First-principles data

## α-cristobalite SiO2 (101) with silanol number α_OH = 4.9 nm⁻² (single silanols), O atom (in C2H6AlO3; bonded to H and O; donating an H bond to O) of the adsorbed product of the step O-AlMe2* + O3 → O-AlMe(CH2-OOOH)* (earlier: AlMe3 monomer binds at O-H and loses Me as CH4), surface concentration Γ = 0.61 nm⁻²
r2SCAN on r2SCAN+rVV10 geometries results
remark: the product may have lower forms; less sure, as electrons probably drifted into a level that the hole pulls down
net Bader charge of the core-ionized oxygen atom, core-hole charge included: -0.44 e
increase in the adsorbate's Bader electron population with the core hole (an overestimate of the charge transfer): 0.10